| formula | space group | system | theory | result |
|---|---|---|---|---|
| SnSi11 | C222 | +0.75% biaxial strain in the (001) plane | r2SCAN | longest distance from Sn to its first shell of neighbours 2.824 Å; strain normal to the (001) plane -0.503 % |
| ottemannite tin sesquisulfide | - | +1% biaxial strain in the (010) plane | rVV10 | longest distance from Sn to its first shell of neighbours 3.411 Å; strain normal to the (010) plane -0.504 % |
| SnSi5C6 | Cm, No. 8 | -2.4% biaxial strain in the (001) plane | r2SCAN | longest distance from Sn to its first shell of neighbours 2.117 Å; strain normal to the (001) plane 1.128 % |
| SrPbSn2O6 | Amm2, No. 38 | +1.5% uniaxial strain along [010] | PBE | longest distance from Sn to its first shell of neighbours 2.144 Å; mean transverse strain -0.354 % |
| SnSi4C5 | Imm2, No. 44 | - | PBEsol | longest distance from Sn to its first shell of neighbours 2.151 Å |
| Cu2CdSnO4 | C2/m, No. 12 | -3.6% biaxial strain in the (100) plane | PBEsol | longest distance from Sn to its first shell of neighbours 2.102 Å; strain normal to the (100) plane 2.232 % |
| PbCl2-type tin(II) chloride | - | +1.5% biaxial strain in the (100) plane | rev-vdW-DF2 | longest distance from Sn to its first shell of neighbours 3.297 Å; strain normal to the (100) plane -1.206 % |
| Ge9SnSi2 | Cm, No. 8 | +3% uniaxial strain along [010] | r2SCAN | longest distance from Sn to its first shell of neighbours 2.611 Å; mean transverse strain -0.521 % |
| SnSiO4 | Cmmm, No. 65 | -0.75% biaxial strain in the (010) plane | PBEsol | longest distance from Sn to its first shell of neighbours 2.082 Å; strain normal to the (010) plane 0.173 % |
| CuSn4 | Ccce | -1.5% biaxial strain in the (010) plane | PBE | longest distance from Sn to its first shell of neighbours 3.358 Å; strain normal to the (010) plane 0.781 % |
| Pt3Cd3SnSb | Pm, No. 6 | -2% biaxial strain in the (100) plane | PBE | longest distance from Sn to its first shell of neighbours 2.750 Å; strain normal to the (100) plane 2.444 % |
| Pt3Zn3Sn2 | Pmm2, No. 25 | -0.8% uniaxial strain along [100] | PBEsol | longest distance from Sn to its first shell of neighbours 3.349 Å; mean transverse strain 0.505 % |
| Au4In3Sn | Pmm2, No. 25 | +3% biaxial strain in the (010) plane | PBE | longest distance from Sn to its first shell of neighbours 3.297 Å |
| ZnSnO2 | Pm | at 16 GPa | r2SCAN | longest distance from Sn to its first shell of neighbours 2.196 Å; change in volume -17.53 % |
| Ag3Cu3Sn2 | Amm2, No. 38 | -0.5% uniaxial strain along [010] | PBE | longest distance from Sn to its first shell of neighbours 3.303 Å; mean transverse strain 0.184 % |
| CdSnSi2O7 | C2, No. 5 | +0.75% biaxial strain in the (001) plane | PBE | longest distance from Sn to its first shell of neighbours 2.111 Å; strain normal to the (001) plane -0.784 % |
| SnMoO4 | Cmmm, No. 65 | +0.5% biaxial strain in the (001) plane | PBE | longest distance from Sn to its first shell of neighbours 2.122 Å; strain normal to the (001) plane -0.342 % |
| Ag5CuSn2 | Pmm2, No. 25 | +0.5% uniaxial strain along [010] | r2SCAN | longest distance from Sn to its first shell of neighbours 3.055 Å; mean transverse strain -0.187 % |
| SnGeSi10 | Cm, No. 8 | -2.4% biaxial strain in the (010) plane | PBE | longest distance from Sn to its first shell of neighbours 2.537 Å; strain normal to the (010) plane 1.345 % |
| SnGe8Si | Cm, No. 8 | +3% biaxial strain in the (001) plane | PBEsol | longest distance from Sn to its first shell of neighbours 2.679 Å; strain normal to the (001) plane -1.864 % |
| SiSn | Cm, No. 8 | -0.75% uniaxial strain along [010] | r2SCAN | longest distance from Sn to its first shell of neighbours 2.821 Å; mean transverse strain 0.151 % |
| PdNi3Sn4 | Pm | +3% biaxial strain in the (100) plane | PBEsol | longest distance from Sn to its first shell of neighbours 2.778 Å; strain normal to the (100) plane -4.543 % |
| SnGeSb4Te8 | Cm, No. 8 | -2% uniaxial strain along [001] | PBE | longest distance from Sn to its first shell of neighbours 3.537 Å; mean transverse strain 0.230 % |
| Au4PbSnP4 | Amm2, No. 38 | at 2 GPa | PBE | longest distance from Sn to its first shell of neighbours 3.294 Å; change in volume -2.345 % |
| Au3Cu3Sn2 | Amm2, No. 38 | -3% uniaxial strain along [010] | r2SCAN | longest distance from Sn to its first shell of neighbours 3.303 Å; mean transverse strain 1.264 % |
| WVSn2S8 | C2/m, No. 12 | +1.5% uniaxial strain along [010] | PBEsol | longest distance from Sn to its first shell of neighbours 2.647 Å; mean transverse strain -0.349 % |
| Cu5NiSn2 | Pmm2, No. 25 | +0.8% uniaxial strain along [010] | PBE | longest distance from Sn to its first shell of neighbours 2.814 Å; mean transverse strain -0.258 % |
| SnGe7 | Cm | +2% biaxial strain in the (001) plane | PBEsol | longest distance from Sn to its first shell of neighbours 2.661 Å; strain normal to the (001) plane -1.318 % |
| SnSi3Ge4 | Amm2, No. 38 | -2.4% biaxial strain in the (010) plane | PBE | longest distance from Sn to its first shell of neighbours 2.595 Å; strain normal to the (010) plane 1.308 % |
| Ni3Cu3Sn2 | Amm2, No. 38 | -1.5% biaxial strain in the (001) plane | PBE | longest distance from Sn to its first shell of neighbours 2.770 Å; strain normal to the (001) plane 1.726 % |
| Cu2CdSnTe2S2 | Fmm2, No. 42 | +2% biaxial strain in the (001) plane | PBEsol | longest distance from Sn to its first shell of neighbours 2.753 Å; strain normal to the (001) plane -2.584 % |
| Pb2TiSnO6 | Pmm2, No. 25 | at 2 GPa | PBEsol | longest distance from Sn to its first shell of neighbours 2.114 Å; change in volume -1.603 % |